An interstitial cobalt atom (Co_i) in zincblende SiGe (#216) (an ordered alloy, charge 0, spin 3/2, about Td symmetry, nucleus: Co with 4 Si at 2.44 to 2.45 Å and 6 Ge at 2.80 to 2.81 Å, part of the defect and with the most spin) was studied in r2SCAN on HSE06 geometries (remark: transition-metal guests' couplings missed their lab check; the orbital term is left out, and may be large; in a test radical the isotropic part was over 25% off the all-electron value), where its one-third of the trace of the ⁵⁹Co hyperfine tensor equals 314 MHz and its ⁵⁹Co dipolar hyperfine term A_dip (A∥ = A_iso + 2A_dip) equals 0.00 MHz.